Calculated properties

reaction Mo((CH3)3CN)2(N(CH3)2)2* → Mo((CH3)3CN)2(N(CH3)2)* + N(CH3)2* on Mo(321) precovered with 3.0 N(CH3)2 per nm², simulation cell of 1.67 nm² in the surface plane; optB88-vdW//rev-vdW-DF2 (remark: the same calculation in rev-vdW-DF2 missed its lab check on clean surfaces' barriers; any barrier to entering the layer is left out); transition-state energy referenced to the vapor-phase reactant: 0.32 eV
the reaction (CH3)3CNH2* → CH3C(CH2)(CH3)NH2* + H* on Ir(111) precovered with 1.9 (MeCp) per nm², 1.61 nm² cell; RPBE//rev-vdW-DF2 (remark: any barrier to entering the layer is left out); transition-state energy referenced to the vapor-phase reactant: 1.32 eV